Calculated properties

crystal & case & functional & remark & minimum adsorbate–substrate bond length d(O–Ir) [angstrom] & largest O(adsorbate)–Ir(surface) bond distance [angstrom] & height along the surface normal, measured from the adsorbate-free slab's topmost heavy atom [angstrom] \\
\hline
adsorbate-free Ir (111) facet & O atom (bonded to 3 Ir of the surface) of the adsorbed product of the step MoO2Cl2 → MoOCl2* + O*, adsorbed at an areal density of 0.98/nm² & r2SCAN+rVV10 & the product may have lower forms & 2.03 & 2.04 & 1.3 \\